| Formula | Space group | System | Functional | Remark | Result | experimental value |
|---|---|---|---|---|---|---|
| CaSr2BN3 | P4/mmm | - | PET-OMat-S (machine-learned potential) | without LO-TO splitting | highest Γ-point phonon frequency 1665 cm⁻¹ | - |
| Ni2UAs2 | P4/nmm | - | PBEsol | - | V/N 15 Å³/atom | - |
| (100) VNbB surface | I4/mmm | film 4.9 angstroms in thickness | MACE-MPA-0 (machine-learned potential) | - | surface energy γ 2.9 J m-2 | - |
| CrSnAgSe3 | Cmcm | - | HSE06 | - | largest on-site spin moment 3.139 μ_B | - |
| titanium(II) sulfide | I41md | - | rev-vdW-DF2 | doubtful: it includes the strain energy of another functional's geometry | ΔH_f -1.7 eV per atom | TiS (P63/mmc): formation enthalpy = -65 kcal/mol (298 K) |
| Al8Co4Sc | I4/mmm | point defect V_Al^{0} (next to 5 Al, 4 Co and 1 Sc), 26-atom host supercell, chemical potentials taken from the elemental phases | r²SCAN | - | formation energy 2.3 eV | - |
| Ni9VSc2 | P4/mmm | point defect W_V, 1 out of 4 | r²SCAN+rVV10 | - | substitutional energy 0.5 eV | - |
| CoEu2S2Te2O14 | P-1 | point defect N_O (site 7 of 7), 1 out of 28 | PBEsol | - | substitutional energy 4.1 eV | - |
| Sc2LaO4 | I41/amd | point defect Lu_Sc, 1 out of 8 | r²SCAN | - | substitutional energy 0.1 eV | - |
| gadolinium orthovanadate | I41/amd | point defect Ti_Gd, 1 out of 6 | r²SCAN | - | calculated largest gap near E_F 2.300 eV; calculated energy gap between occupied and unoccupied states 0.912 eV | - |
| Ru3NbTaCa | I4/mmm | - | HSE06 | - | V/N 17 Å³/atom | - |
| (110) PtFeSc2 surface | P4/mmm | film 9.0 angstroms in thickness | PET-OMat-S (machine-learned potential) | - | surface energy γ 1.4 J m-2 | - |